First-principles data

InGaZnO₄ (amorphous, low density, 5.53 g/cm³), O atom (neighbours Ga at 1.82 Å (which has 4 O), In at 2.04 Å (5 O), In at 2.26 Å (4 O); 3.21 Å from the defect) at an O vacancy (charge 0; the missing O was bonded to 2 In and 1 Ga; nearest metals In at 1.9 Å, In at 2.0 Å, Ga at 2.9 Å, Zn at 3.9 Å and Zn at 4.0 Å), broadened by 1 eV, energy scale aligned to the experimental peak of ZnO | LAK with a full core hole on r2SCAN geometries (remark: not checked against measurements; a learned potential made the glass) | absorption cross-section at the only O K-edge peak 0.85 Mb
amorphous Ga-Zn-O with Ga:Zn = 1:1, O atom (neighbours Ga at 1.91 Å (which has 4 O), Zn at 1.92 Å (4 O), Zn at 1.98 Å (4 O), Zn at 2.17 Å (4 O); 3.84 Å from the defect) at an O vacancy (charge 0; the missing O was bonded to 2 Ga and 1 Zn; nearest metals Ga at 1.5 Å, Ga at 1.7 Å, Ga at 3.5 Å, Ga at 3.6 Å and Zn at 3.6 Å), broadened by 1 eV, energy scale aligned to the experimental peak of ZnO | r2SCAN with half a core hole (remark: not checked against measurements; a learned potential made the glass; includes a lasting rearrangement of the glass) | O K-edge absorption cross section at the 1st of 2 peaks 1.41 Mb | σ_peak (O K-edge, 2nd of 2 peaks) 0.52 Mb